Computed values

With r2SCAN with spin–orbit coupling, we obtain for electrons in pyrochlore Lu2Ti2O7 [Fd-3m] a S (900 K, doping 1e+18 cm⁻³) of -790 uV/K, a S (900 K, doping 1e+19 cm⁻³) of -592 uV/K, a S (900 K, doping 1e+20 cm⁻³) of -397 uV/K and a S (900 K, doping 1e+21 cm⁻³) of -222 uV/K.
Calculations on holes in Cl₆Cs₂LiSc [R-3m] with HSE06 with spin–orbit coupling yield a S (900 K, doping 1e+18 cm⁻³) of 856 uV/K, a S (900 K, doping 1e+19 cm⁻³) of 657 uV/K, a S (900 K, doping 1e+20 cm⁻³) of 460 uV/K and a S (900 K, doping 1e+21 cm⁻³) of 267 uV/K.
Calculations on holes in Hf7TiO16 [P1] with r2SCAN with spin–orbit coupling yield a S (900 K, doping 1e+18 cm⁻³) of 806 uV/K, a S (900 K, doping 1e+19 cm⁻³) of 607 uV/K, a S (900 K, doping 1e+20 cm⁻³) of 410 uV/K and a S (900 K, doping 1e+21 cm⁻³) of 218 uV/K.
Calculations on electrons in tetragonal moly disilicide with HSE06 with spin–orbit coupling yield a S (900 K, doping 1e+18 cm⁻³) of 5 uV/K, a S (900 K, doping 1e+19 cm⁻³) of 5 uV/K, a S (900 K, doping 1e+20 cm⁻³) of 5 uV/K and a S (900 K, doping 1e+21 cm⁻³) of -9 uV/K.